According to HSE06+D4, ordered Ga0.5Al0.5As0.75P0.25 (Fmm2, no. 42) (remark: doubtful: it includes the strain energy of another functional's geometry) has a ΔH_mix relative to GaAlAs2 (P-4m2) and GaAlP2 (P-4m2) of 3.150 meV atom⁻¹.